Computed values

Q: What does rev-vdW-DF2 give for Pt(PF3)(ads) on PtSi(011) (b < a < c setting) with outermost Si layer?
A: The shortest bond from adsorbate Pt to surface Si is 2.33 Å, the shortest bond from adsorbate Pt to surface Pt is 2.75 Å, the Pt-P bond length within the adsorbate is 2.17 Å and the F-P bond length within the adsorbate is 1.57 Å.